Simulation summary

Crystal, Space group, Functional, Remark, Result
B2 barium telluride, -, r2SCAN+rVV10, -, maximum eigenvalue of the hole effective-mass tensor 0.33 m_e; splitting between the top two valence bands at the VBM 2.09 eV; minimum interband spacing to the next-higher band over near-edge electron states 0.00 eV; smallest separation ΔE_min to the next band for near-edge hole states 1.90 eV
BaGaSbO, No. 31, DFT (r2SCAN), or more, maximum eigenvalue of the hole effective-mass tensor 50 m_e
AgIn2PS2, I-4m2, r2SCAN+rVV10, -, maximum eigenvalue of the hole effective-mass tensor 0.96 m_e; splitting between the top two valence bands at the VBM 0.00 eV; minimum interband spacing to the next-higher band over near-edge electron states 1.77 eV; smallest separation ΔE_min to the next band for near-edge hole states 0.00 eV; averaged effective mass of the heavier carrier type (electron or hole) 0.75 m_e
A-lanthanum oxide, -, DFT (r2SCAN), -, maximum eigenvalue of the hole effective-mass tensor 4.37 m_e; splitting between the top two valence bands at the VBM 0.37 eV; minimum interband spacing to the next-higher band over near-edge electron states 0.80 eV; smallest separation ΔE_min to the next band for near-edge hole states 0.08 eV; abs(E_c↑ − E_c↓) 0.00 eV; magnitude of the exchange splitting of the valence band edge 0.00 eV
SrCa2MgSi2, No. 26, r2SCAN+rVV10, -, maximum eigenvalue of the hole effective-mass tensor 1.76 m_e; splitting between the top two valence bands at the VBM 0.23 eV; minimum interband spacing to the next-higher band over near-edge electron states 0.37 eV; smallest separation ΔE_min to the next band for near-edge hole states 0.13 eV; averaged effective mass of the heavier carrier type (electron or hole) 0.47 m_e; contrast in directionality between electrons and holes 27.6
Ba5Au2O8, No. 139, DFT (r2SCAN), -, maximum eigenvalue of the hole effective-mass tensor 2.41 m_e; splitting between the top two valence bands at the VBM 0.02 eV; minimum interband spacing to the next-higher band over near-edge electron states 0.82 eV; smallest separation ΔE_min to the next band for near-edge hole states 0.01 eV; abs(E_c↑ − E_c↓) 0.00 eV; magnitude of the exchange splitting of the valence band edge 0.00 eV
rubidium auride, No. 221, DFT (PBE), -, maximum eigenvalue of the hole effective-mass tensor 0.23 m_e; hole DOS mass 0.22 m_e; splitting between the top two valence bands at the VBM 2.13 eV; smallest separation ΔE_min to the next band for near-edge hole states 2.03 eV; n-type N_v*K* 4.1
LiMnAuTe2, No. 156, r2SCAN+rVV10, -, maximum eigenvalue of the hole effective-mass tensor 3.42 m_e; splitting between the top two valence bands at the VBM 0.06 eV; minimum interband spacing to the next-higher band over near-edge electron states 0.10 eV; smallest separation ΔE_min to the next band for near-edge hole states 0.02 eV